Computed values

At the HSE06 level, a N(O)-N(O) pair in IGZO (P2/m) (Ga and Zn ordered in rows, charge -1, spin 1/2, on the O site with 2 Ga and 2 Zn at a mean 2.03 Å and the O site with 2 Ga and 2 Zn at a mean 2.03 Å, about C1 symmetry, nucleus: N with 2 Ga at 1.86 to 1.87 Å and 2 Zn at 1.94 to 2.07 Å, part of the defect, 3.32 Å from the atom with the most spin) shows a smallest-magnitude principal value of the ¹⁴N hyperfine tensor of 0.17 MHz, a principal component of A(¹⁴N) with the second-largest magnitude of -0.59 MHz, a largest-magnitude principal component of the nitrogen-14 hyperfine interaction of -0.70 MHz and a core spin-polarisation contribution to the ¹⁴N Fermi contact term of -0.19 MHz.

According to ωB97M-V/SMD//B3LYP-D4, the aqueous oxidation of the Si-Ge bond of SiH(OH)2-GeH3 (a cluster model of SiGe) by H2O2 with HCl (3 further explicit waters, etchant at 1 mol/L, its parts already together, multistep oxidation) (remark: this method missed its lab check) has a ΔE_elec of the product complex vs. separated reactants of -534.2 kJ/mol.